Calculated properties

DFT (r2SCAN) predicts that the (0 1 0) facet of scandium(III) selenide (Sc2Se3) in Fddd, no. 70 (5.4 Å film) has a surface energy σ of 0.46 J/m².

r2SCAN+rVV10 predicts that the (1 0 0) facet of intermetallic VCr8 in I4/mmm, no. 139 (17.0 Å film) (remark: doubtful: it includes the strain energy of another functional's geometry) has a surface energy σ of 4.43 J/m².

LAK predicts that the (101) surface of Rb2PdI6 in I4/m (19.0 Å film) (remark: doubtful: it includes the strain energy of another functional's geometry) has a surface energy σ of 0.11 J/m².

PET-OMAD-S (machine-learned potential) predicts that the (0 1 0) facet of zirconium palladium germanide ZrPdGe in P2_1/m, no. 11 (5.9 Å film) has a surface energy σ of 2.09 J/m².

DFT (PBEsol) gives the (1 1 0) facet of tetragonal molybdenum dioxide (9.8 Å film) (remark: doubtful) a surface energy σ of 0.98 J/m².

vdW-DF3-opt1 predicts that the (1 0 0) facet of intermetallic PtAu in Cmmm, no. 65 (9.7 Å film) (remark: doubtful: it includes the strain energy of another functional's geometry) has a surface energy σ of 2.12 J/m².

WC predicts that the (11-20) facet of ordered InTe0.5Se0.5 in R-3m, no. 166 (6.4 Å film) (remark: doubtful: it includes the strain energy of another functional's geometry) has a surface energy σ of 0.40 J/m².

DFT (PBEsol) gives the (100) surface of Co2Zn2Ga in P4/mbm (11.8 Å film) a surface energy σ of 1.96 J/m².

GAM predicts that the (1 0 0) facet of ordered InAs0.2Sb0.8 in I-4, no. 82 (10.2 Å film) (remark: doubtful: it includes the strain energy of another functional's geometry) has a surface energy σ of 0.43 J/m².

AM05 predicts that the (11-20) facet of titanium monosulfide (TiS) in P6_3/mmc, no. 194 (8.0 Å film) (remark: doubtful: it includes the strain energy of another functional's geometry) has a surface energy σ of 1.43 J/m².

r2SCAN+SOC predicts that the (1 0 0) facet of ScSeS in P-1, no. 2 (11.2 Å film) (remark: doubtful: it includes the strain energy of another functional's geometry) has a surface energy σ of 0.69 J/m².

r2SCAN+D4 predicts that the (11-20) facet of rubidium lanthanum sulfide RbLaS2 in R-3m, no. 166 (8.5 Å film) (remark: doubtful: it includes the strain energy of another functional's geometry) has a surface energy σ of 0.70 J/m².

DFT (LDA) gives the (0 0 1) facet of intermetallic CaAuZn2 in Cmcm, no. 63 (10.2 Å film) (remark: doubtful: it includes the strain energy of another functional's geometry) a surface energy σ of 1.22 J/m².

LDA+U predicts that the (1 1 0) facet of cesium sodium chromium fluoride Cs2NaCrF6 in Fm-3m, no. 225 (12.2 Å film) (remark: doubtful: it includes the strain energy of another functional's geometry) has a surface energy σ of 0.57 J/m².

DFT (PBEsol) gives the (1 0 0) facet of strontium manganese rhodium germanide SrMnRhGe2 in I-4m2, no. 119 (8.2 Å film) a surface energy σ of 1.40 J/m².

DFT (PBEsol) predicts that the (0001) surface of Fe4Co3 in R-3m (17.0 Å film) has a surface energy σ of 2.81 J/m².

DFT (r2SCAN) gives the (11-20) facet of cesium hexafluoroplatinate(IV) (Cs2PtF6) in P-3m1, no. 164 (6.2 Å film) a surface energy σ of 0.33 J/m².

optB88-vdW predicts that the (100) surface of Sr8Ag in I4/mmm (6.8 Å film) (remark: doubtful: it includes the strain energy of another functional's geometry) has a surface energy σ of 0.39 J/m².

r2SCAN+rVV10 gives the (1 0 0) facet of lithium ozonide (LiO3) in Imm2, no. 44 (5.4 Å film) a surface energy σ of 0.37 J/m².

BEEF-vdW gives the (11-20) surface of TaMoN in R3m (7.4 Å film) (remark: doubtful: it includes the strain energy of another functional's geometry) a surface energy σ of 2.72 J/m².

DFT (LDA) predicts that the (0 1 0) facet of calcium bismuth oxide CaBi2O4 in Fdd2, no. 43 (14.9 Å film) has a surface energy σ of 0.64 J/m².

DFT (PBEsol) gives the (1 0 0) facet of intermetallic U2Fe2Sn in P4/mbm, no. 127 (7.2 Å film) a surface energy σ of 1.85 J/m².

DFT (r2SCAN) predicts that the (0001) surface of Sc4Co2Au in R-3m (7.1 Å film) has a surface energy σ of 1.26 J/m².

DFT (LDA) gives the (10-10) facet of cesium molybdenum telluride CsMo3Te3 in P6_3/m, no. 176 (8.7 Å film) (remark: doubtful: it includes the strain energy of another functional's geometry) a surface energy σ of 0.19 J/m².

DFT (PBEsol) gives the (1 1 0) facet of intermetallic HfTiCu in I4mm, no. 107 (8.6 Å film) a surface energy σ of 2.15 J/m².

DFT (r2SCAN) gives the (0 0 1) facet of intermetallic Hf2Sn in I4/mmm, no. 139 (9.6 Å film) a surface energy σ of 2.81 J/m².

hybrid DFT (HSE06) predicts that the (1 0 0) facet of HgZn4S3Se2 in Imm2, no. 44 (7.9 Å film) has a surface energy σ of 0.35 J/m².

DFT (r2SCAN) predicts that the (1 0 0) facet of strontium gold silicide SrAu3Si2 in C2/m, no. 12 (21.9 Å film) has a surface energy σ of 0.88 J/m².

EAM (force field) gives the (110) surface of Ag4Al3 in C2/m (8.3 Å film) a surface energy σ of 1.16 J/m².

MACE-MPA-0 (machine-learned potential) gives the (0 0 1) facet of scandium iron telluride Sc4FeTe in C2/c, no. 15 (10.1 Å film) a surface energy σ of 1.14 J/m².

rev-vdW-DF2 predicts that the (100) surface of TeSe5 in C2 (15.8 Å film) (remark: doubtful: it includes the strain energy of another functional's geometry) has a surface energy σ of 0.48 J/m².

BEEF-vdW gives the (11-20) surface of SrMgAgZn in R3m (4.7 Å film) (remark: doubtful: it includes the strain energy of another functional's geometry) a surface energy σ of 0.62 J/m².